Crystal & Space group & Case & Method & Remark & Result \\
\hline
kagome-staircase nickel orthovanadate & - & Al-on-vanadium substitution, 1/4 substitution & SOGGA & doubtful: it includes the strain energy of another functional's geometry & substitution energy 1.1 eV \\
BaTeI & Immm & (010) surface, 16.2 Å film & PBEsol+D3(BJ) & - & E$_{vac}$ − E$_{VBM}$ 4.8 eV \\
MnTi$_4$Zr & C2/m, No. 12 & Ta-on-Zr substitution, doped with 25% tantalum & LDA & - & N(E) within ~0.4 eV of E$_F$ 1.076 states/eV per atom \\
Sc2MnPt9 & P4/mmm & neutral O interstitial, 24-atom cell & vdW-DF-cx & - & N(E) within ~0.4 eV of E$_F$ 0.673 states/eV per atom; spin polarization near the Fermi level 12.33 %; total spin magnetic moment of the cell 8.325 Bohr magnetons; largest local magnetic moment (spin contribution) 3.792 Bohr magnetons \\